tetragonal SrMgZn$_{3}$ (P4$_{2}$/mmc) was studied in r²SCAN, where its reflectance at a wavelength of 450 nm equals 69 %, its reflectance at a wavelength of 550 nm equals 72 %, its reflectance at a wavelength of 633 nm equals 73 % and its reflectance at a wavelength of 650 nm equals 72 %.
monoclinic MnZr$_{4}$Te$_{8}$ (C2/m) was studied in HSE06, where its calculated energy gap equals 0.0 eV.